DFT results

[r2SCAN with spin–orbit coupling] AlAg2BS4 (I-4), hole carriers: Seebeck coefficient at 300 K (doping 1e+18 per cm³) = 623 μV/K, Seebeck coefficient at 300 K (doping 1e+19 per cm³) = 426 μV/K, Seebeck coefficient at 300 K (doping 1e+20 per cm³) = 239 μV/K, Seebeck coefficient at 300 K (doping 1e+21 per cm³) = 105 μV/K
[r2SCAN with spin–orbit coupling] SbSeO3F (P2_1/m), n-type conduction: Seebeck coefficient at 300 K (doping 1e+18 per cm³) = -660 μV/K, Seebeck coefficient at 300 K (doping 1e+19 per cm³) = -462 μV/K, Seebeck coefficient at 300 K (doping 1e+20 per cm³) = -268 μV/K, Seebeck coefficient at 300 K (doping 1e+21 per cm³) = -100 μV/K
[HSE06 with spin–orbit coupling] rhombohedral BN, hole carriers: Seebeck coefficient at 300 K (doping 1e+18 per cm³) = 693 μV/K, Seebeck coefficient at 300 K (doping 1e+19 per cm³) = 495 μV/K, Seebeck coefficient at 300 K (doping 1e+20 per cm³) = 297 μV/K, Seebeck coefficient at 300 K (doping 1e+21 per cm³) = 106 μV/K
[HSE06 with spin–orbit coupling] Bi12SiO20 (I23), hole carriers: Seebeck coefficient at 300 K (doping 1e+18 per cm³) = 612 μV/K, Seebeck coefficient at 300 K (doping 1e+19 per cm³) = 415 μV/K, Seebeck coefficient at 300 K (doping 1e+20 per cm³) = 228 μV/K, Seebeck coefficient at 300 K (doping 1e+21 per cm³) = 80 μV/K
[r2SCAN with spin–orbit coupling] Ag2SrGeS4 (I222), hole carriers (remark: The undoped crystal's own electrons and holes change the coefficient by 10 μV/K or more up to 10¹⁸ per cm³ at 900 K, and the second set's often at heavier doping and lower temperature too. Those values hang on the gap, and on giving electrons and holes the same relaxation time. r2SCAN usually makes a gap too narrow. HSE06 gives these bands a gap of 1.41 eV): Seebeck coefficient at 300 K (doping 1e+18 per cm³) = 400 μV/K, Seebeck coefficient at 300 K (doping 1e+19 per cm³) = 209 μV/K, Seebeck coefficient at 300 K (doping 1e+20 per cm³) = 68 μV/K
[HSE06 with spin–orbit coupling] SnCaSr (Pnma), hole carriers: Seebeck coefficient at 300 K (doping 1e+18 per cm³) = 449 μV/K, Seebeck coefficient at 300 K (doping 1e+19 per cm³) = 256 μV/K, Seebeck coefficient at 300 K (doping 1e+20 per cm³) = 101 μV/K, Seebeck coefficient at 300 K (doping 1e+21 per cm³) = 21 μV/K
[HSE06 with spin–orbit coupling] BaGeTeO6 (P-31c), n-type conduction: Seebeck coefficient at 300 K (doping 1e+18 per cm³) = -398 μV/K, Seebeck coefficient at 300 K (doping 1e+19 per cm³) = -208 μV/K, Seebeck coefficient at 300 K (doping 1e+20 per cm³) = -70 μV/K
[r2SCAN with spin–orbit coupling] AlGaZnTeSe3 (P1), n-type conduction: Seebeck coefficient at 300 K (doping 1e+18 per cm³) = -402 μV/K, Seebeck coefficient at 300 K (doping 1e+19 per cm³) = -229 μV/K, Seebeck coefficient at 300 K (doping 1e+20 per cm³) = -100 μV/K, Seebeck coefficient at 300 K (doping 1e+21 per cm³) = -41 μV/K